First-principles data

crystal  case  functional  remark  average energy of the spin-minority W d-derived level within the conduction band, referenced to the valence-band maximum [eV]  onset of the minority-spin W d-derived conduction-band states above the VBM [eV]  E_top(W d, minority spin, in CB) − E_VBM [eV]  filling fraction of the minority-spin W d level resonant with the conduction band [%]  on-site W contribution to the minority-channel W d state in the conduction band [%]
Zn2SnO4 (P4122) with W on 6.25% of the Zn sites (1.5×10²¹ cm⁻³)  periodic array of neutral dopants, site beside 6 O, at the undoped r2SCAN lattice, site symmetry 2, no spin-orbit coupling  TASK on r²SCAN geometries  not checked against measurements  6.21  5.51  6.74  0.0  44
InGaZnO₄:W (R3m) at a doping concentration of 7.7×10²⁰ cm⁻³ (6.25% of Ga replaced)  crystal with Ga and Zn in separate layers, periodic array of neutral dopants, at the undoped r2SCAN lattice, site symmetry 3m, no spin-orbit coupling  TASK on r²SCAN geometries  not checked against measurements; another form is close in energy, and other methods may prefer it  5.13  5.02  5.29  0.0  65